HSE run on Ca2NiMnCm2O8 (Cm) finished: largest site-projected moment magnitude in the curium atomic spheres = 6.40 μ_B, largest magnitude of the magnetisation integrated over one Mn-centred atomic sphere = 2.65 μ_B, largest magnitude of the magnetisation integrated over one Ni-centred atomic sphere = 1.65 μ_B
HSE run on CsAgYCl6 (C2) finished: largest magnitude of the magnetisation integrated over one Ag-centred atomic sphere = 0.43 μ_B, largest magnitude of the magnetisation integrated over one Cl-centred atomic sphere = 0.13 μ_B
HSE run on MnCaF6 (Fm-3m, #225) finished: largest magnitude of the magnetisation integrated over one Mn-centred atomic sphere = 2.51 μ_B
HSE run on Rb2CrI5 (Cm) finished: largest magnitude of the magnetisation integrated over one Cr-centred atomic sphere = 3.14 μ_B
HSE run on NiV2O6·4H2O (C2/c, #15) finished: largest magnitude of the magnetisation integrated over one Ni-centred atomic sphere = 1.72 μ_B
HSE run on CuSrF6 (P-1, #2) finished: largest magnitude of the magnetisation integrated over one Cu-centred atomic sphere = 0.55 μ_B, largest magnitude of the magnetisation integrated over one F-centred atomic sphere = 0.20 μ_B
HSE run on UKCs2Br6 (Fm-3m, #225) finished: largest magnitude of the magnetisation integrated over one U-centred atomic sphere = 2.77 μ_B
HSE run on CaNiVO9P2 (Pnma, #62) finished: largest magnitude of the magnetisation integrated over one Ni-centred atomic sphere = 1.72 μ_B, largest magnitude of the magnetisation integrated over one V-centred atomic sphere = 0.77 μ_B